Calculations on monoclinic BiAsTe₃ [No. 11] with optB88-vdW yield a calculated smallest direct gap of 0.834 eV. With PBEsol+D3(BJ), we obtain for monoclinic C₄H₈N₂S₂ [No. 15] a calculated smallest direct gap of 3.695 eV.